Relaxed structures from a DFT study of Tl on Si's site at the perfect screw dislocation in Si (Fd-3m)

They can include metastable forms and reference structures, such as a clean host or a free molecule. Learned potentials proposed many of the starting structures, and made any amorphous part.

The defect in the dipole's cell (Si575Tl, charge -1), relaxed in r2SCAN:
576
Lattice="20.3435 -18.8596 1.9249 19.8426 18.8596 -1.9245 0 0 15.3992" pbc="T T T"
Si 28.89 9.815 -0.953
Si 13.284 8.969 -0.687
Si 26.653 9.081 -0.733
Si 13.28 6.613 -0.624
Si 24.412 13.01 -0.571
Si 17.764 5.876 -0.459
Si 24.437 5.928 -0.53
Si 19.973 9.04 -0.489
Si 15.505 9.774 -0.549
Si 22.195 9.844 -0.532
Si 15.503 12.132 -0.514
Si 22.189 12.203 -0.48
Si 19.982 6.683 -0.448
Si 17.723 12.934 -0.44
Si 17.792 3.522 -0.32
Si 17.706 15.289 -0.308
Si 19.916 16.104 -0.286
Si 13.569 -0.452 0.048
Si 15.734 0.364 -0.03
Si 39.057 0.383 0.017
Si 19.85 18.456 -0.038
Si 5.597 0.442 0.082
Si 28.788 0.516 0.323
Si 13.502 -2.811 0.358
Si 5.488 2.787 0.359
Si 34.522 3.466 0.395
Si 26.779 -2.71 0.473
Si 32.303 2.641 0.524
Si 11.319 -3.702 0.643
Si 7.719 3.512 0.607
Si 11.306 -6.021 0.718
Si 7.712 5.887 0.701
Si 29.139 -6.668 0.826
Si 30.015 6.669 0.85
Si 30.022 9.027 0.923
Si 9.055 -6.686 1.045
Si 9.926 6.66 1.048
Si 9.926 9.025 0.967
Si 31.409 -3.595 1.133
Si 31.372 -5.933 1.152
Si 27.743 3.701 1.241
Si 27.758 6.015 1.167
Si 12.161 9.772 1.194
Si 25.546 9.85 1.243
Si 12.204 2.68 1.349
Si 14.41 5.844 1.347
Si 25.545 12.214 1.304
Si 6.764 -2.664 1.38
Si 16.633 6.646 1.441
Si 23.324 6.707 1.407
Si 16.625 9.003 1.393
Si 23.318 9.064 1.376
Si 18.847 9.806 1.435
Si 14.38 12.914 1.4
Si 4.547 -3.487 1.503
Si 33.596 -2.82 1.514
Si 25.564 2.796 1.528
Si 14.426 3.486 1.492
Si 21.105 5.903 1.484
Si 18.839 12.162 1.48
Si 21.057 12.968 1.468
Si 10.285 -0.549 1.603
Si 18.916 2.735 1.638
Si 21.128 3.547 1.616
Si 21.033 15.322 1.609
Si 33.446 -0.475 1.842
Si 25.498 0.438 1.841
Si 23.333 -0.381 1.911
Si 35.679 0.349 1.925
Si 2.197 0.416 1.91
Si 12.404 0.355 1.882
Si 18.987 0.385 1.902
Si 16.781 -0.432 1.953
Si 6.677 -0.339 2.029
Si 19.158 -16.125 2.183
Si 21.368 -15.31 2.203
Si 21.272 -3.539 2.201
Si 16.828 -2.785 2.182
Si 23.481 -2.725 2.241
Si 21.344 -12.957 2.332
Si 19.087 -6.702 2.334
Si 21.304 -5.895 2.342
Si 14.617 -3.589 2.288
Si 35.656 2.699 2.269
Si 4.363 3.576 2.285
Si 16.88 -12.223 2.374
Si 23.561 -12.157 2.406
Si 16.874 -9.864 2.423
Si 23.555 -9.803 2.436
Si 19.095 -9.059 2.379
Si 14.63 -5.944 2.418
Si 14.657 -13.03 2.467
Si 25.772 -6.653 2.5
Si 27.868 -3.524 2.459
Si 10.154 -2.773 2.511
Si 12.413 -9.091 2.623
Si 25.769 -9 2.573
Si 12.416 -6.743 2.63
Si 31.152 3.477 2.572
Si 27.988 -5.862 2.669
Si 8.814 2.869 2.654
Si 31.153 5.843 2.699
Si 8.711 0.563 2.931
Si 28.791 0.597 2.862
Si 28.893 9.826 2.903
Si 7.935 -5.868 3.037
Si 11.059 5.853 3.041
Si 32.505 -6.735 3.112
Si 28.887 2.899 3.085
Si 26.662 9.072 3.147
Si 7.947 -3.498 3.156
Tl 30.229 -2.693 3.196
Si 11.062 3.486 3.181
Si 13.285 6.636 3.23
Si 26.663 6.715 3.16
Si 13.277 8.998 3.168
Si 24.439 5.93 3.33
Si 15.504 9.782 3.302
Si 22.192 9.837 3.316
Si 15.498 12.138 3.337
Si 24.409 12.999 3.267
Si 17.757 5.868 3.388
Si 19.977 6.676 3.398
Si 19.971 9.033 3.358
Si 22.188 12.195 3.366
Si 17.718 12.941 3.413
Si 34.708 -3.59 3.455
Si 3.397 -2.718 3.485
Si 15.565 2.697 3.473
Si 17.78 3.512 3.525
Si 24.457 3.576 3.455
Si 17.698 15.298 3.546
Si 36.922 -2.788 3.556
Si 22.246 2.766 3.562
Si 19.908 16.108 3.567
Si 26.76 -0.344 3.71
Si 3.243 -0.378 3.824
Si 36.869 -0.433 3.795
Si 15.605 0.355 3.827
Si 22.292 0.415 3.828
Si 39.077 0.383 3.841
Si 19.832 18.458 3.835
Si 13.379 -0.459 3.929
Si 20.101 -0.403 3.856
Si 5.407 0.437 3.9
Si 32.498 0.388 3.902
Si 22.496 -16.093 4.102
Si 18.03 -15.349 4.141
Si 17.948 -3.57 4.122
Si 20.157 -2.755 4.098
Si 24.618 -3.479 4.24
Si 13.488 -2.804 4.206
Si 5.475 2.796 4.21
Si 18.007 -12.99 4.278
Si 24.69 -12.929 4.334
Si 20.227 -12.182 4.267
Si 20.22 -9.823 4.306
Si 22.442 -9.018 4.346
Si 15.754 -6.727 4.33
Si 22.438 -6.657 4.293
Si 17.972 -5.925 4.253
Si 26.838 -2.677 4.314
Si 30.356 -0.354 4.306
Si 34.539 3.514 4.253
Si 13.539 -12.242 4.438
Si 15.757 -9.083 4.364
Si 24.659 -5.845 4.381
Si 32.33 2.707 4.402
Si 26.913 -12.145 4.505
Si 13.538 -9.889 4.501
Si 26.914 -9.789 4.514
Si 11.257 -3.527 4.457
Si 7.659 3.687 4.494
Si 11.265 -5.902 4.554
Si 7.672 6.006 4.567
Si 29.148 -6.657 4.668
Si 30.021 6.647 4.692
Si 29.142 -9.021 4.757
Si 9.932 9.033 4.815
Si 30.019 9.011 4.767
Si 9.05 -6.67 4.903
Si 9.923 6.674 4.891
Si 31.411 -6.021 5.042
Si 27.803 5.885 5.041
Si 27.81 3.513 5.142
Si 12.169 9.761 5.082
Si 25.531 9.872 5.09
Si 31.514 -3.722 5.209
Si 6.774 -2.696 5.2
Si 12.214 2.649 5.226
Si 14.41 5.83 5.193
Si 16.627 8.999 5.241
Si 23.313 9.065 5.226
Si 25.531 12.225 5.156
Si 4.553 -3.503 5.34
Si 14.434 3.468 5.344
Si 21.097 5.905 5.332
Si 16.632 6.64 5.291
Si 23.315 6.708 5.258
Si 18.85 9.805 5.283
Si 18.844 12.163 5.325
Si 14.385 12.913 5.262
Si 21.065 12.971 5.315
Si 33.654 -2.815 5.429
Si 25.579 2.782 5.382
Si 8.691 0.532 5.452
Si 18.907 2.736 5.483
Si 21.119 3.55 5.462
Si 21.044 15.328 5.453
Si 33.664 -0.45 5.719
Si 6.573 -0.372 5.733
Si 18.967 0.384 5.727
Si 25.688 0.437 5.657
Si 16.778 -0.437 5.755
Si 23.461 -0.374 5.759
Si 2.196 0.415 5.808
Si 35.828 0.364 5.783
Si 12.3 0.324 5.875
Si 19.166 -16.125 6.028
Si 21.378 -15.314 6.049
Si 16.821 -2.787 6.022
Si 14.611 -3.595 6.132
Si 21.275 -3.529 6.062
Si 23.486 -2.717 6.109
Si 35.68 2.707 6.111
Si 4.36 3.576 6.14
Si 21.356 -12.957 6.18
Si 16.892 -12.2 6.227
Si 19.102 -9.046 6.232
Si 19.094 -6.691 6.188
Si 21.312 -5.885 6.195
Si 14.674 -12.997 6.327
Si 23.575 -12.152 6.255
Si 16.883 -9.847 6.275
Si 23.569 -9.795 6.284
Si 25.791 -6.645 6.344
Si 14.629 -5.95 6.259
Si 12.406 -9.091 6.445
Si 25.796 -9.008 6.415
Si 12.407 -6.734 6.431
Si 28.026 -3.49 6.36
Si 8.823 2.755 6.36
Si 31.133 3.479 6.443
Si 28.018 -5.855 6.528
Si 10.163 -2.883 6.503
Si 31.137 5.847 6.56
Si 30.371 -0.555 6.74
Si 28.89 9.812 6.746
Si 10.267 -0.578 6.78
Si 7.918 -5.864 6.895
Si 30.274 -2.877 6.947
Si 11.043 5.847 6.883
Si 32.508 -6.751 7.014
Si 7.917 -3.498 7.033
Si 11.03 3.479 7.003
Si 26.652 6.727 6.964
Si 13.291 8.95 7.017
Si 26.655 9.074 6.97
Si 28.921 2.753 7.085
Si 13.284 6.599 7.079
Si 24.414 13.009 7.127
Si 17.764 5.875 7.24
Si 24.438 5.925 7.171
Si 19.975 9.038 7.209
Si 15.507 9.769 7.153
Si 22.196 9.844 7.167
Si 15.507 12.128 7.186
Si 22.191 12.202 7.218
Si 34.758 -3.59 7.337
Si 3.417 -2.72 7.327
Si 15.581 2.702 7.33
Si 24.45 3.569 7.299
Si 19.983 6.682 7.251
Si 17.726 12.932 7.262
Si 36.954 -2.783 7.436
Si 22.237 2.766 7.403
Si 17.791 3.521 7.379
Si 17.725 15.287 7.404
Si 19.93 16.105 7.419
Si 32.412 0.33 7.606
Si 22.284 0.413 7.631
Si 13.568 -0.453 7.747
Si 3.373 -0.376 7.681
Si 20.077 -0.403 7.682
Si 26.669 -0.373 7.703
Si 36.88 -0.431 7.694
Si 15.733 0.361 7.668
Si 39.067 0.389 7.716
Si 19.855 18.457 7.662
Si 5.597 0.442 7.781
Si 20.142 -2.754 7.946
Si 22.491 -16.09 7.963
Si 18.046 -15.336 7.988
Si 17.933 -3.565 7.971
Si 28.779 0.54 8.034
Si 18.018 -12.982 8.125
Si 20.235 -12.177 8.113
Si 22.44 -6.661 8.141
Si 17.963 -5.921 8.103
Si 24.646 -3.502 8.078
Si 13.499 -2.812 8.056
Si 5.488 2.787 8.057
Si 34.531 3.475 8.095
Si 24.693 -12.927 8.193
Si 20.226 -9.821 8.154
Si 15.751 -9.081 8.215
Si 22.447 -9.017 8.194
Si 15.744 -6.725 8.182
Si 24.663 -5.86 8.229
Si 26.875 -2.701 8.201
Si 32.313 2.655 8.227
Si 13.527 -12.229 8.291
Si 11.316 -3.703 8.342
Si 7.719 3.511 8.306
Si 26.908 -12.124 8.402
Si 13.523 -9.865 8.35
Si 26.913 -9.773 8.39
Si 11.305 -6.022 8.418
Si 7.712 5.886 8.4
Si 29.15 -6.661 8.524
Si 29.149 -9.026 8.61
Si 30.015 6.668 8.55
Si 30.021 9.027 8.623
Si 9.054 -6.688 8.744
Si 9.927 6.655 8.746
Si 9.928 9.019 8.664
Si 31.365 -5.892 8.88
Si 27.762 6.004 8.875
Si 12.165 9.758 8.889
Si 25.546 9.85 8.943
Si 31.353 -3.511 8.98
Si 12.204 2.677 9.048
Si 27.753 3.685 8.95
Si 14.414 5.832 9.046
Si 25.545 12.214 9.004
Si 6.766 -2.664 9.078
Si 16.634 6.642 9.141
Si 23.324 6.707 9.106
Si 16.629 8.999 9.093
Si 23.318 9.064 9.075
Si 18.85 9.804 9.135
Si 14.382 12.911 9.098
Si 4.55 -3.487 9.2
Si 33.592 -2.803 9.241
Si 25.567 2.791 9.229
Si 14.428 3.478 9.192
Si 21.104 5.903 9.183
Si 18.843 12.159 9.179
Si 21.061 12.967 9.167
Si 10.285 -0.55 9.302
Si 18.914 2.736 9.338
Si 21.126 3.547 9.315
Si 21.047 15.321 9.309
Si 33.489 -0.459 9.54
Si 25.499 0.431 9.537
Si 23.333 -0.382 9.612
Si 2.201 0.418 9.61
Si 12.403 0.354 9.581
Si 18.984 0.386 9.601
Si 35.709 0.359 9.625
Si 16.778 -0.432 9.652
Si 6.677 -0.339 9.728
Si 19.163 -16.119 9.884
Si 21.373 -15.303 9.903
Si 21.275 -3.539 9.898
Si 16.819 -2.785 9.88
Si 23.488 -2.725 9.938
Si 21.351 -12.948 10.032
Si 19.087 -6.7 10.033
Si 21.305 -5.894 10.04
Si 14.611 -3.59 9.987
Si 35.659 2.704 9.971
Si 4.364 3.576 9.984
Si 16.884 -12.218 10.074
Si 23.569 -12.145 10.106
Si 16.876 -9.861 10.123
Si 23.569 -9.787 10.136
Si 19.098 -9.056 10.078
Si 14.628 -5.944 10.118
Si 14.661 -13.023 10.167
Si 25.792 -6.623 10.202
Si 10.154 -2.774 10.21
Si 12.412 -9.092 10.324
Si 25.788 -8.979 10.271
Si 12.415 -6.743 10.33
Si 28.041 -3.489 10.257
Si 31.153 3.481 10.269
Si 28.03 -5.858 10.387
Si 8.814 2.868 10.353
Si 31.151 5.846 10.402
Si 28.792 0.566 10.533
Si 8.711 0.562 10.63
Si 28.892 9.827 10.603
Si 7.935 -5.868 10.736
Si 11.06 5.85 10.74
Si 32.509 -6.75 10.802
Si 28.903 2.872 10.797
Si 26.662 9.072 10.848
Si 7.947 -3.498 10.855
Si 30.25 -2.766 10.912
Si 11.062 3.484 10.88
Si 13.289 6.626 10.925
Si 26.662 6.715 10.861
Si 13.284 8.984 10.858
Si 24.438 5.931 11.029
Si 15.506 9.779 11
Si 22.193 9.838 11.015
Si 15.5 12.136 11.035
Si 24.41 13.001 10.966
Si 17.757 5.868 11.089
Si 19.977 6.676 11.098
Si 19.972 9.032 11.058
Si 22.189 12.195 11.066
Si 17.721 12.939 11.11
Si 34.717 -3.591 11.158
Si 3.407 -2.717 11.184
Si 15.564 2.695 11.175
Si 17.78 3.512 11.225
Si 24.455 3.576 11.152
Si 17.714 15.296 11.238
Si 36.932 -2.787 11.259
Si 22.244 2.767 11.26
Si 19.92 16.107 11.262
Si 26.757 -0.34 11.417
Si 3.244 -0.377 11.524
Si 36.88 -0.434 11.497
Si 15.604 0.354 11.529
Si 22.287 0.417 11.525
Si 39.085 0.383 11.543
Si 19.834 18.457 11.537
Si 13.378 -0.459 11.63
Si 20.097 -0.402 11.553
Si 5.409 0.437 11.6
Si 32.496 0.351 11.579
Si 22.498 -16.092 11.802
Si 18.033 -15.345 11.843
Si 17.939 -3.571 11.816
Si 20.145 -2.756 11.787
Si 30.373 -0.551 11.85
Si 24.628 -3.487 11.925
Si 13.486 -2.803 11.907
Si 5.475 2.795 11.909
Si 18.009 -12.988 11.978
Si 24.69 -12.93 12.033
Si 20.228 -12.18 11.966
Si 20.221 -9.823 12.005
Si 22.443 -9.018 12.045
Si 15.752 -6.729 12.03
Si 22.436 -6.659 11.99
Si 17.968 -5.926 11.951
Si 26.851 -2.672 12.038
Si 34.518 3.483 11.957
Si 13.538 -12.244 12.138
Si 15.755 -9.085 12.063
Si 24.658 -5.85 12.083
Si 32.295 2.677 12.103
Si 26.912 -12.148 12.203
Si 13.537 -9.891 12.202
Si 26.912 -9.793 12.214
Si 11.256 -3.527 12.158
Si 7.659 3.686 12.193
Si 11.264 -5.902 12.255
Si 7.671 6.004 12.266
Si 29.147 -6.683 12.38
Si 30.018 6.65 12.393
Si 29.142 -9.041 12.459
Si 9.93 9.027 12.517
Si 30.018 9.013 12.467
Si 9.05 -6.669 12.603
Si 9.923 6.669 12.591
Si 31.401 -6.025 12.711
Si 27.802 5.884 12.741
Si 31.411 -3.704 12.755
Si 27.811 3.509 12.844
Si 12.168 9.758 12.755
Si 25.529 9.877 12.789
Si 6.776 -2.695 12.901
Si 12.214 2.65 12.927
Si 14.409 5.833 12.894
Si 16.627 9 12.941
Si 23.313 9.067 12.926
Si 25.53 12.229 12.856
Si 4.556 -3.502 13.041
Si 14.434 3.47 13.046
Si 21.097 5.906 13.032
Si 16.632 6.641 12.991
Si 23.314 6.71 12.957
Si 18.85 9.805 12.983
Si 18.844 12.163 13.025
Si 14.384 12.913 12.955
Si 21.065 12.971 13.015
Si 33.599 -2.818 13.089
Si 25.576 2.787 13.08
Si 8.691 0.534 13.152
Si 18.906 2.736 13.183
Si 21.117 3.552 13.161
Si 21.044 15.328 13.154
Si 33.658 -0.461 13.412
Si 6.574 -0.371 13.433
Si 18.965 0.384 13.427
Si 25.681 0.444 13.363
Si 16.776 -0.436 13.456
Si 23.454 -0.372 13.454
Si 2.197 0.414 13.509
Si 35.824 0.355 13.479
Si 12.3 0.325 13.576
Si 19.167 -16.126 13.729
Si 21.378 -15.315 13.749
Si 21.26 -3.534 13.741
Si 16.821 -2.787 13.721
Si 14.611 -3.595 13.832
Si 23.465 -2.718 13.779
Si 35.673 2.697 13.813
Si 4.359 3.573 13.84
Si 21.354 -12.959 13.88
Si 16.881 -12.215 13.926
Si 19.096 -9.054 13.93
Si 19.087 -6.698 13.886
Si 21.304 -5.89 13.891
Si 14.66 -13.019 14.027
Si 23.573 -12.156 13.955
Si 16.875 -9.858 13.975
Si 23.565 -9.8 13.985
Si 25.78 -6.655 14.046
Si 14.629 -5.95 13.959
Si 12.406 -9.091 14.145
Si 25.791 -9.016 14.116
Si 12.407 -6.734 14.132
Si 27.994 -3.503 14.08
Si 8.823 2.757 14.06
Si 31.12 3.474 14.147
Si 28.005 -5.869 14.23
Si 10.164 -2.882 14.204
Si 31.133 5.845 14.259
Si 30.355 -0.591 14.374
Si 10.267 -0.576 14.48
Si 7.918 -5.862 14.595
Si 30.257 -2.905 14.581
Si 11.043 5.85 14.584
Si 32.512 -6.757 14.689
Si 7.918 -3.497 14.735
Si 11.03 3.482 14.704
Si 26.648 6.736 14.658
Si 28.912 2.741 14.791
Si 34.741 -3.59 15.004
Si 3.418 -2.72 15.027
Si 15.581 2.705 15.032
Si 24.448 3.574 14.998
Si 36.944 -2.785 15.105
Si 22.236 2.767 15.101
Si 32.386 0.31 15.286
Si 22.283 0.414 15.331
Si 3.373 -0.376 15.383
Si 20.077 -0.403 15.381
Si 26.658 -0.371 15.405
Si 36.867 -0.438 15.395
Si 20.147 -2.754 15.641
Si 22.491 -16.092 15.663
Si 18.04 -15.343 15.687
Si 17.937 -3.566 15.668
Si 24.583 -3.513 15.747
Si 18.012 -12.989 15.824
Si 20.229 -12.184 15.812
Si 22.428 -6.67 15.839
Si 17.963 -5.923 15.802
Si 24.69 -12.932 15.893
Si 20.219 -9.829 15.853
Si 15.75 -9.084 15.915
Si 22.438 -9.026 15.893
Si 15.744 -6.727 15.881
Si 24.646 -5.87 15.928
Si 13.523 -12.234 15.991
Si 13.522 -9.869 16.05
Si 26.905 -12.129 16.101
Si 26.906 -9.78 16.092
Si 29.142 -9.031 16.31
